First-principles data

| Compound | Space group | Functional | Result | observed |
|---|---|---|---|---|
| AlIn5As6 | P-31m | DFT (r2SCAN) | density 6.472 g/cm³; mean distance to the nearest neighbour 2.768 Å; lattice constant a 6.828 Å; lattice constant c 6.677 Å; mean distance from Al to its 6 nearest neighbours 2.713 Å; mean distance from In to its 6 nearest neighbours 2.846 Å | - |
| orthorhombic KC | Immm, no. 71 | hybrid DFT (HSE06) | density 1.605 g/cm³; mean distance to the nearest neighbour 2.131 Å; lattice constant a 4.783 Å; lattice constant b 6.028 Å; lattice constant c 7.338 Å; mean distance from the K site to its 6 nearest neighbours 3.057 Å | KC (I41/acd): density = 1.62 g/cm³ (X-ray) |